Calculated properties

Within HSE, Co on Al's site in GaAl3P4 (P-43m) (an ordered alloy) is found to have a nearest-neighbour Co–P distance, charge state +1 of 2.30 Å, a Co off-site displacement, q = +1 of 0.02 Å, a nearest-neighbour Co–P distance, charge state 0 of 2.33 Å, a Co off-site displacement, q = 0 of 0.00 Å, a nearest-neighbour Co–P distance, charge state -1 of 2.34 Å and a Co off-site displacement, q = -1 of 0.00 Å.